crystal	space group	case	method	calculated band gap [eV]
rhodium cobalt selenide Rh2CoSe6	C2/m	(110) face, film thickness 14.3 Å	HISS	0.00